Computed values

## AlN, N-Y pair (N(i)–Y(Al)), charge 0, spin 1/2, about Cs symmetry, nucleus: N with 4 Al at 1.88 to 1.91 Å, 2.79 Å from the atom with the most spin, mean of 2 alike
HSE06 results
net p spin on the atom (in its PAW sphere): 0.018 electrons

## MgO, Li-B pair (Li(Mg)–B(Mg)), charge +1, spin 1/2, about Cs symmetry, nucleus: O with 6 Mg at 2.09 to 2.13 Å, 2.94 Å from the atom with the most spin, mean of 2 alike
HSE06 results
remark: HSE06, which gave the structure, may spread the hole too far
net p spin on the atom (in its PAW sphere): 0.026 electrons

## monoclinic HfO2 (P21/c), Cu-Ca pair (Cu(i)–Ca(Hf)), charge 0, spin 1/2, about C1 symmetry, nucleus: O with 1 Cu at 1.93 Å and 3 Hf at 2.14 to 2.21 Å, 1.93 Å from the atom with the most spin
HSE06 results
net p spin on the atom (in its PAW sphere): 0.072 electrons

## cubic Y2O3 (Ia-3), Ca on Y's site next to Ge on Y's site, charge +2, spin 1, on the Y site with 6 O at a mean 2.28 Å and the Y site with 6 O at a mean 2.28 Å, about C1 symmetry, nucleus: O with 1 Ge at 1.78 Å, 2 Y at 2.46 to 2.64 Å and 1 Ca at 2.68 Å, 3.08 Å from the atom with the most spin
HSE06 results
net p spin on the atom (in its PAW sphere): 0.056 electrons